## Sb2SiO5 [C2/c]
r²SCAN+rVV10 results
net spin moment: 0.00 μB per atom

## TlTaBr6Cl2 [P-1]
r²SCAN+rVV10 results
remark: without LO-TO splitting
highest optical phonon frequency at Γ: 353 cm^-1

## calcium lead tungsten oxide CaPb2WO6 [R3]
G0W0@r²SCAN (with r²SCAN's spin-orbit coupling added) results
computed direct QP gap (G₀W₀+SOC): 3.94 eV
computed direct QP gap minus fundamental QP gap (G_0W_0, SOC included): 0.23 eV

## LaBiSb2O8 [C2]
G0W0 with spin-orbit coupling results
computed energy gap: 4.54 eV